Computed values

Within HSE12s, tetragonal BaPdRhGe₂ [No. 119] is found to have an electronic density of states near the Fermi level (within about 0.4 eV) of 0.518 states/eV per atom.

A Rh-for-Ta substitution (Rh_Ta) in rhombohedral tantalum disulfide (TaS₂) [No. 166] (1 of 8 replaced) was studied in rVV10, where its electronic density of states near the Fermi level (within about 0.4 eV) equals 0.454 states/eV per atom.

Within HSE, an Au-for-Ag substitution (Au_Ag) in cubic MgAg₂In [No. 225] (1 of 16 replaced) (remark: doubtful) is found to have an electronic density of states near the Fermi level (within about 0.4 eV) of 0.194 states/eV per atom.

osbornite (titanium nitride) was studied in GGA-PBEsol, where its electronic density of states near the Fermi level (within about 0.4 eV) equals 0.395 states/eV per atom.

Within GGA-PBEsol, Cd substituting for Ag (site 3 of 6) in Ag2Cu [P3m1] (1 in 24) is found to have an electronic density of states near the Fermi level (within about 0.4 eV) of 0.271 states/eV per atom.

tetragonal CaPt₂GeSi [No. 129] was studied in WC, where its electronic density of states near the Fermi level (within about 0.4 eV) equals 0.464 states/eV per atom.

Neutral antisite Mg on the Ru sublattice (Mg_Ru) in orthorhombic MgRuAs [No. 62] (24-atom host supercell) was studied in HSE, where its electronic density of states near the Fermi level (within about 0.4 eV) equals 0.297 states/eV per atom.

Within r²SCAN, an Ir-for-Pt substitution (Ir_Pt) in orthorhombic Y₄PtAl₃ [No. 25] (1 of 4 replaced) is found to have an electronic density of states near the Fermi level (within about 0.4 eV) of 0.774 states/eV per atom.

Within r²SCAN, a Pb-for-In substitution (Pb_In) (10-fold site) in monoclinic Sr₃In₁₁ [No. 12] (1 of 22 replaced) is found to have an electronic density of states near the Fermi level (within about 0.4 eV) of 0.364 states/eV per atom.

Br substituting for Te in USbTe [P4/nmm] (1 in 8) was studied in r²SCAN, where its electronic density of states near the Fermi level (within about 0.4 eV) equals 0.795 states/eV per atom, its electron spin polarization in an energy window around EF equals 75.17 %, its total spin moment ms of the cell equals 21.96 μB and its largest local magnetic moment (spin contribution) equals 2.579 μB.

Within optB88-vdW, neutral antisite Ti on the Pt sublattice (Ti_Pt) (site 1 of 2) in trigonal TiSnPt₂Se₈ [No. 156] (36-atom host supercell) is found to have an electronic density of states near the Fermi level (within about 0.4 eV) of 0.303 states/eV per atom.

cubic RhSn₂ [No. 225] was studied in AM05, where its electronic density of states near the Fermi level (within about 0.4 eV) equals 0.384 states/eV per atom.

Within DFT-LDA, a Cr-for-Mo substitution (Cr_Mo) (site 1 of 2) in trigonal ZrV₃Mo₂N₆ [No. 156] (25% Cr-doped) is found to have an electronic density of states near the Fermi level (within about 0.4 eV) of 0.551 states/eV per atom.

Zr2AuAl2 [C2/m] was studied in optB88-vdW, where its electronic density of states near the Fermi level (within about 0.4 eV) equals 0.649 states/eV per atom.

Within TASK, a Zn-for-In substitution (Zn_In) in cubic RhPdCuIn [No. 216] (25% Zn-doped) (remark: doubtful) is found to have an electronic density of states near the Fermi level (within about 0.4 eV) of 0.427 states/eV per atom.

Within GGA-PBEsol, a neutral Ca vacancy (13-fold site) in Ca3Cu4Si2 [C2/m] (27-atom cell) is found to have an electronic density of states near the Fermi level (within about 0.4 eV) of 0.471 states/eV per atom.